Computed values

At the PBEsol on HSE06 geometries level, a complex of Cu on the Zn site and a vacancy on the O sublattice (Cu_{Zn}–V_{O}) in zinc oxide (charge 0, spin 1/2, about Cs symmetry, nucleus: Zn with 4 O at 1.96 to 2.00 Å, 3.22 Å from the atom with the most spin, mean of 2 alike) (remark: this charge is never the stable one; not a gapped ground state in this method; the isotropic part lacks core polarization) shows an isotropic ⁶⁷Zn hyperfine coupling a of -2.05 MHz and an axial ⁶⁷Zn hyperfine coupling b (A∥ = a + 2b) of -0.41 MHz.

At the PBEsol on HSE06 geometries level, a complex of Mg on the Zn site and W on the In site (Mg_{Zn}–W_{In}) in IGZO [P2/m] (Ga and Zn ordered in rows, charge +2, spin 1/2, on the In site with 6 O at a mean 2.19 Å, about C1 symmetry, nucleus: Zn with 4 O at 1.96 to 2.06 Å, 3.57 Å from the atom with the most spin) (remark: sensitive to the k-mesh; the isotropic part lacks core polarization) shows an isotropic ⁶⁷Zn hyperfine coupling a of 2.48 MHz and an axial ⁶⁷Zn hyperfine coupling b (A∥ = a + 2b) of 0.28 MHz.